Simulation summary

Task: estimate the revPBE+D3 result for alpha-KNO3 (space group Pnma).
Answer: E$_{f}$ -1.02 eV atom⁻¹
Experiment gives it a formation enthalpy of -117.76 kcal/mol, or -1.0213 eV/atom (niter, 298 K).

Q: What does BEEF-vdW, with its ensemble's spread give for rhombohedral LaIr$_{3}$ (space group R$\bar{3}$m)?
A: The E$_{f}$ is -0.54 eV atom⁻¹.

Task: estimate the r2SCAN0 result for Bi2Mo3O12 (space group P21/c) (on the r2SCAN structure).
Answer: calculated E$_{g}$ (direct) 4.66 eV
Experiment gives it a band gap of 2.88 eV.

Task: estimate the HSE06+D3 result for rocksalt BaS (space group Fm$\bar{3}$m) (remark: of the electrons alone, at long wavelengths).
Answer: real part of the refractive index 2.09 and Δn 0.000
Measurements on it find a refractive index of 2.155 (at 589 nm, 298 K).

Q: What does rVV10 give for ferroelectric NaNO$_{2}$ (remark: without LO-TO splitting)?
A: The highest-frequency Γ mode without LO–TO splitting is 1286 cm⁻¹.
As measured, NaNO2 (Imm2) has a highest zone-centre phonon of 1320 cm⁻¹ (ferroelectric, 298 K, nu1 internal mode, A1; only TO frequencies listed).

Q: What does PET-OMATPES (a learned potential that was trained on r2SCAN), at its own relaxed structure and not DFT's give for rhombohedral CrF$_{3}$ (space group R$\bar{3}$c)?
A: The V/N is 11.4 A^3/atom.

Q: What does DFT-r2SCAN give for tetragonal ThOS (space group P4/nmm)?
A: The atomization energy per atom is 7.27 eV atom⁻¹.

Q: What does DFT-HSE06 give for orthorhombic BiPS$_{4}$ (space group Ibca) (on the r2SCAN+rVV10 structure)?
A: The calculated E$_{g}$ (direct) is 2.29 eV.